Na₄Si₂Te₅ [P1̄, no. 2] by r²SCAN+rVV10 -> energy of formation -0.7 eV/atom
C6H10CuLi2O11 [P-1] by r²SCAN+rVV10 -> energy of formation -1.1 eV/atom
NbPd₃ [P6₃/mmc, no. 194] by r2SCAN -> energy of formation -0.4 eV/atom
Zr₂FeCo₂ [Immm, no. 71] by r2SCAN -> energy of formation -0.2 eV/atom
La₆RuIr₂Br₃ [C2/m, no. 12] by r²SCAN+rVV10 -> energy of formation -1.3 eV/atom
VRhPd [Cmcm] by r2SCAN -> energy of formation -0.3 eV/atom
ordered LiIn₀.₅Al₀.₅Te₂ [I4̄, no. 82] by r²SCAN+rVV10 -> energy of formation -0.8 eV/atom
YRuSn₂ [Cmcm, no. 63] by r2SCAN -> energy of formation -0.6 eV/atom